Calculated properties

According to r²SCAN+U, K3CdNp2O9 in P3m1, no. 156 has a mean atomic volume of 15.3 A^3/atom.
At the r²SCAN+rVV10 level, K2LiAgSe2 in Ibam, no. 72 shows a mean atomic volume of 24.7 A^3/atom.
According to r²SCAN+rVV10, Pb3O(BO3)F in Pbcm, no. 57 has a mean atomic volume of 16.2 A^3/atom.
According to r2SCAN, TiW4Cr in C2/m has a mean atomic volume of 15.2 A^3/atom.